Computed values

Formula; Space group; Case; Theory; Remark; Result
SrCaSb; I4/mmm; -; MACE-MPA-0 (machine-learned potential); -; wavenumber of the lowest-lying optical phonon at the Brillouin zone centre (negative if imaginary) 59.75 1/cm
Ag2AlPd3; C2/m; -; DFT-LDA; -; N(E) within ~0.4 eV of E_F 0.267 states/eV per atom
Al2Au2BaMg; P-3m1; (11-20) surface plane, 6.7 Å thick film; HSE06 hybrid DFT; -; theoretical bandgap 0.0 eV
FeO2Pt; -; thin film exposing the (11-20) face, thickness ≈ 8 Å, indices referred to the ordered cell, Cr substituted for the outermost Fe; vdW-DF2; -; electron work function 4.4 eV
CrV3; P4/mmm; (110) surface plane, 4.1 Å thick film; SG4; -; N(E) within ~0.2 eV of E_F 1.699 states/eV per atom
CaGeIn; P6_3/mmc; Ta_Ca center (next to 6 Ge), 1-in-12 replacement; DFT (PBEsol); -; substitutional energy 3.3 eV
AlO5SrV; C2/c; neutral Va_O center (4-fold site), 32-atom cell, chemical potentials of the pure elements; HSE06 hybrid DFT; doubtful: it includes the strain energy of another functional's geometry; defect formation enthalpy ΔH_f 4.7 eV
Ca2MnO6Sb; C2/m; As_Sb center, 1-in-4 replacement; r2SCAN meta-GGA; not the ground state; "a-axis length 9.596 Å; cell length b 5.363 Å; lattice parameter c 5.360 Å; doped-site bond distance d_avg, averaged over the 6 nearest neighbours 1.859 Å; volume change per atom -1.997 %"
HfN4TiZr2; C2/m; (010) surface plane, 4.7 Å thick film; HSE06 hybrid DFT; doubtful: it includes the strain energy of another functional's geometry; surface energy σ 2.9 J m-2
Hf3NZn3; Fd-3m; Ga_Zn center (12-fold site), 1-in-12 replacement; HSE06 hybrid DFT; -; N(E) within ~0.4 eV of E_F 0.473 states/eV per atom
Al3Ge2Mg3Zn; P-62m; (10-10) surface plane, 11.7 Å thick film; DFT-LDA; doubtful; N(E) within ~0.2 eV of E_F 0.278 states/eV per atom
AlCaPdSi2; I-4m2; (100) surface plane, 8.1 Å thick film; N12; -; electron work function 3.8 eV
C3NTi3V; R3m; (11-20) surface plane, 7.5 Å thick film; HISS; -; theoretical bandgap 0.0 eV
Cl2KTl; P4/mmm; neutral Cu_i center, cell size N_atoms = 32; r2SCAN meta-GGA; -; maximum host-atom displacement 0.589 Å
FeMnO7Sr3; I4mm; -; r2SCAN meta-GGA; doubtful; spin polarization near the Fermi level 47.79 %
Br4Cs2I2Sn; I4/mmm; (100) surface plane, 11.9 Å thick film; PET-OMAD-S (machine-learned potential); -; surface energy σ 0.1 J m-2